## rutile TiO2 (P42/mnm), Pt on Ti's site, charge +2, spin 1, about C1 symmetry, nucleus: Ti with 6 O at 1.81 to 2.14 Å, 2.14 Å from the atom with the most spin, mean of 2 alike
DD-PBE0 on HSE06 geometries results
remark: hardly checked against measurements for such a metal
A_iso(⁴⁷Ti): 1.07 MHz
⁴⁷Ti anisotropic hyperfine coupling b (A∥ = a + 2b): -0.09 MHz